First-principles data

According to r2SCAN+rVV10, AlMeCl2 adsorbed on amorphous SiO2 with 4.1 OH per nm² (not dissociated, surface concentration 0.69E14 cm-2) (remark: one small patch, and a learned potential made the glass; the surface is metastable, as it has a lower form) has a total Bader charge summed over the adsorbate atoms, net of nuclear charge of 0.06 e and a vacuum energy level shift on adsorption of 0.47 eV.